When the ordered Hf0.2Ti0.8C (100) surface (C2/m) (8.9 Å film) is calculated with DFT-PBEsol, the WF is 4.01 eV.
We ran hybrid DFT (HSE06) on the CuWTi (100) surface (P4/nmm) (4.7 Å film) and found that its calculated band gap is 0.00 eV.
When an iridium atom occupying a platinum lattice site (IrPt) (site 2 of 3) in Ni3Pt5Fe2 (P4/mmm) (4% Ir) is calculated with DFT (r2SCAN), the lattice constant a is 2.712 Å, the cell parameter along the c axis is 18.25 Å, the mean dopant–neighbour distance over the 12 closest atoms is 2.623 Å and the relative variation of the volume per atom is -0.154 %.
We ran DFT-PBEsol on Fe substituting for Mn in MnRu2Sb (Fm-3m) (1 in 8) and found that its substitution energy is 0.42 eV.
We ran hybrid DFT (HSE06) on neutral antimony on the platinum site (SbPt) in Pt3Ca2Sb (R-3m) (24-atom cell, from the pure elements) (remark: doubtful: it includes the strain energy of another functional's geometry) and found that its E_f is 1.31 eV.
When an isolated sheet of BiTi (P4/nmm) (1 layer) is calculated with DFT (r2SCAN) (remark: doubtful: it includes the strain energy of another functional's geometry), the heat of formation is -0.19 eV per atom.
When a neutral silver monovacancy (VAg) in AgAt (F-43m) (32-atom cell) is calculated with rSCAN, the calculated width of the largest electronic gap close to E_F is 1.051 eV and the calculated HOMO-LUMO gap is 0.000 eV.
When the (010) surface of CaTa2O6 (C2/m) (5.7 Å film) is calculated with DFT-PBEsol, the ionization energy is 6.38 eV.
We ran DFT-PBEsol on a (100)-cut slab of In2Hf5 (about 13 Å thick ({211} on the underlying cubic axes), with Sc for the outermost Hf) and found that its average nearest-neighbor distance is 3.027 Å, its geometric thickness (center to center of the outermost atoms) is 11.53 Å and its shortest interatomic distance between a substituted site and the remainder of the film is 3.013 Å.
We ran BEEF-vdW on Ni2Pd2Cu (Cmcm) and found that its N(E) within ~0.4 eV of E_F is 1.312 states/eV per atom, its spin polarisation near the Fermi level is -58.51 % and its largest atomic spin magnetic moment is 0.793 μB.
When an isolated sheet of BiSeBr (P6_3mc) (2 layers) is calculated with HSE06+D3 (remark: doubtful), the CBM depth below vacuum is 5.12 eV.
When the Al3Pd2IrY3 (10-10) surface (P-62m) (6.0 Å film) is calculated with hybrid DFT (HSE06), the WF is 2.86 eV.
When the NpOSe (100) surface (P4/nmm) (3.8 Å film) is calculated with PBEsol+SOC (remark: doubtful), the WF is 4.76 eV.
We ran DFT-PBEsol on a neutral platinum monovacancy (VPt) (site 3 of 3) in Al3NiPt4Y2 (P-4m2) (30-atom cell, from the pure elements) and found that its E_f is 2.59 eV.
When the Mo4W3 (110) surface (C2/m) (4.3 Å film) is calculated with DFT-PBEsol, the surface energy σ is 3.36 J/m².
When the InAuSc (11-20) surface (P-6m2) (7.0 Å film) is calculated with DFT (r2SCAN), the surface energy σ is 1.23 J/m².